First-principles data

Q: What does MACE-MPA-0 (machine-learned potential) give for CaRb2ClI3 [Immm]?
A: The V/N is 45.2 Å^3/atom.